1. amorphous Al69Si18Sc13 oxide: HSE06 (remark: a learned potential made the glass) calculated band gap E_g including band-tail states 5.495 eV
2. non-crystalline Si–Sr–Mg–O–N (25.3 at.% Si, 7 at.% Sr, 6.6 at.% Mg, 55 at.% O and 6.1 at.% N): r²SCAN (remark: a learned potential made the glass) calculated band gap E_g including band-tail states 3.646 eV
3. non-crystalline Si–Al–O–N (34.3 at.% Si, 3 at.% Al, 42 at.% O and 20.7 at.% N): HSE06 (remark: a learned potential made the glass) calculated band gap E_g including band-tail states 4.423 eV
4. non-crystalline TeO2: r²SCAN (remark: a learned potential made the glass) calculated E_g including band tails 3.10 eV
5. non-crystalline Si–Ta–O (29.5 at.% Si, 3.3 at.% Ta and 67.2 at.% O): HSE06 (remark: a learned potential made the glass) calculated band gap E_g including band-tail states 5.799 eV
6. non-crystalline Al–Si–O–N (25 at.% Al, 14.7 at.% Si, 47.7 at.% O and 12.7 at.% N): HSE06 (remark: a learned potential made the glass) calculated band gap E_g including band-tail states 4.500 eV
7. non-crystalline Si–Sc–O–N (27.2 at.% Si, 10 at.% Sc, 49.6 at.% O and 13.2 at.% N): r²SCAN (remark: a learned potential made the glass) calculated band gap E_g including band-tail states 3.321 eV
8. non-crystalline Al–Si–O (28.1 at.% Al, 9.9 at.% Si and 62 at.% O): HSE06 (remark: a learned potential made the glass) calculated band gap E_g including band-tail states 5.338 eV